DFT results

PBEsol run on Cs2NaCoF6 (Fm-3m) finished: volume = 16.2 Å³/atom
PET-MAD-S 1.6+D3(BJ) (machine-learned potential) run on tetragonal Ba3Hf2O9Zr (P4/mmm, No. 123), +3% uniaxial strain along [001] finished: volume = 14.8 Å³/atom
CHGNet 0.3.0 (machine-learned potential) run on tetragonal NiRu (P4/mmm, No. 123) finished: volume = 12.3 Å³/atom
SevenNet-l3i5 (machine-learned potential) run on tetragonal ordered Sn0.5Si0.5O2 (I41md, No. 109) finished: volume = 10.3 Å³/atom